Computed values

DD-PBE0 predicts that an O vacancy capturing one H in amorphous In-Ge-O (In:Ge = 5:1) (remark: a learned potential made the glass; not checked against measurements; in r2SCAN it would probably ionise first at some sites) has a standard deviation over sites of the lowest single-hop barrier (charge +1, H moves among the metals) of 0.64 eV and a standard deviation over sites of the lowest single-hop barrier (charge +1, from H on metal to a hydroxyl) of 0.36 eV. HSE06 predicts that F-doped amorphous In-Ga-O (one F_O, In:Ga = 3:1) (remark: a learned potential made the glass; not checked against measurements; a lower hop is often missed; one hop doesn't show how mobile it is) has a standard deviation over sites of the lowest single-hop barrier (charge +1, F moves to another place) of 0.54 eV. HISS gives interstitial Cl in non-crystalline In-Zn oxide of metal ratio In:Zn = 1:3 (remark: a learned potential made the glass; not checked against measurements; a lower hop is often missed; one hop doesn't show how mobile it is) a standard deviation over sites of the lowest single-hop barrier (charge -1, Cl moves to another place) of 0.59 eV. DD-PBE0 gives an O vacancy holding one H in amorphous In2O3 (in cells of 150 atoms) (remark: a learned potential made the glass; not checked against measurements; only 5 of 12 sites gave a value; in r2SCAN it would probably ionise first at some sites) a standard deviation over sites of the lowest single-hop barrier (charge +1, from H on metal to a hydroxyl) of 0.32 eV.